- Ag5Zn5Ga2 (space group C2/m): DFT (r2SCAN) mean net atomic charge of Ag from Bader analysis -0.23 e, mean net atomic charge of Zn from Bader analysis 0.21 e, mean net atomic charge of Ga from Bader analysis 0.03 e
- La4K5Si4O16F (space group I-4, tetragonal): DFT (r2SCAN) mean net atomic charge of K from Bader analysis 0.84 e, mean net atomic charge of La from Bader analysis 2.24 e, mean net atomic charge of Si from Bader analysis 3.29 e, mean net atomic charge of O from Bader analysis -1.59 e, mean net atomic charge of F from Bader analysis -0.85 e
- rhodium iridium oxide Rh2IrO6 (space group P42/mnm, tetragonal): DFT (r2SCAN) mean net atomic charge of Rh from Bader analysis 1.64 e, mean net atomic charge of Ir from Bader analysis 2.02 e, mean net atomic charge of O from Bader analysis -0.88 e
- barium palladium arsenide BaPd2As (space group I41/amd, tetragonal): r2SCAN+rVV10 mean net atomic charge of Ba from Bader analysis 1.42 e, mean net atomic charge of Pd from Bader analysis -0.47 e, mean net atomic charge of As from Bader analysis -0.48 e